Calculated properties

Calculations on MgLu3O (space group Pm-3m) (+3% biaxial strain in the (111) plane) with hybrid DFT (HSE06) yield a volume of 22 Å³ per atom.

Calculations on InGaTe2 (space group P3m1) with r2SCAN+D3(BJ) yield a volume of 33 Å³ per atom.

Calculations on InAl4N2As3 (space group R3m) with DFT-LDA (remark: doubtful: it includes the strain energy of another functional's geometry) yield an energy of formation of -0.4 eV per atom.

Calculations on bismuth antimonate (space group P1) with AM05 yield a mean electron mass of 0.97 electron masses.